When triclinic C<sub>22</sub>H<sub>32</sub>CuF<sub>2</sub>N<sub>4</sub>O<sub>6</sub> (space group P-1, No. 2) is calculated with r2SCAN+rVV10 shifted to the HSE06 gap, the refractive index extrapolated to infinite wavelength is 1.64, the optical dielectric constant is 2.68, the index of refraction n for 589 nm light is 1.66, the Δn(λ → ∞) is 0.179, the birefringence Δn at 589 nm is 0.193 and the Abbe number V<sub>d</sub> is 47. We ran r2SCAN+rVV10 on triclinic C<sub>7</sub>H<sub>9</sub>N<sub>2</sub>O<sub>4</sub>P (space group P-1, No. 2) and found that its electron effective mass along a is 2.2 mₑ, its effective electron mass at 10° to the [01−1] direction is 16 mₑ and its effective electron mass at 19° to the [011] direction is 28 mₑ. When orthorhombic Co<sub>2</sub>Ir (space group Immm, No. 71) is calculated with DFT (r2SCAN), the absolute value of the spin moment μ<sub>S</sub> at the Co site (SOC included) is 2.09 μ_B, the absolute value of the spin moment μ<sub>S</sub> at the Ir site (SOC included) is 0.83 μ_B and the total spin magnetic moment with spin-orbit coupling is 4.81 μB per formula unit. We ran DFT (r2SCAN) on monoclinic Sr<sub>8</sub>NiAu<sub>2</sub> (space group C2/m, No. 12) and found that its net magnetization is 0.003 T and its spin polarisation P(E<sub>F</sub>) is 4 %. When tetragonal Mg<sub>8</sub>Ag (space group I4/mmm, No. 139) is calculated with DFT (r2SCAN), the shortest Mg–Ag distance is 2.99 Å and the closest Mg–Mg contact distance is 3.05 Å. We ran DFT (r2SCAN) on orthorhombic SrTm<sub>2</sub>O<sub>4</sub> (space group Pnma, No. 62) (remark: 4f levels left out) and found that its ∂E<sub>g</sub>/∂p is -2.8 meV/GPa, its theoretical band gap volume deformation potential is 0.37 eV, its theoretical volume deformation potential of the minimum direct band gap is 0.37 eV and its bulk modulus is 133 GPa. When NbP4S10Cl5 (space group P-1) is calculated with r2SCAN+rVV10, the Nb-site V<sub>zz</sub> is -9.03 ×10²¹ V/m², the electric field gradient asymmetry η at the niobium nucleus is 0.46, the modulus of the niobium nuclear quadrupole coupling e²Qq/h is 69.9 MHz and the frequency of the uppermost Nb NQR line is 11.4 MHz. When monoclinic LiGd<sub>2</sub>MoO<sub>6</sub> (space group C2/m, No. 12) is calculated with r2SCAN+U, the CBM effective mass is 6.70 mₑ. We ran DFT (r2SCAN) on monoclinic RbSb<sub>2</sub>O<sub>4</sub>(PO<sub>4</sub>) (space group C2/c, No. 15) and found that its CBM effective mass is 0.50 mₑ. We ran DFT (r2SCAN) on RbPbNpO6 (space group Imma) and found that its mean atomic volume is 18.5 Å3/atom. We ran r2SCAN+rVV10 on La4Mn2As5 (space group P-3m1) and found that its ρ × λ (worst axis) is 101 ×10⁻¹⁶ Ω m². When triclinic C<sub>18</sub>H<sub>18</sub>O<sub>2</sub> (space group P-1, No. 2) is calculated with r2SCAN+rVV10 shifted to the HSE06 gap, the refractive index for 589 nm light polarised at an angle of 24° to the b-axis is 1.54, the n(589 nm) at 30° from the a axis is 1.86 and the refractive index at 9° from [001] at a wavelength of 589 nm is 1.95.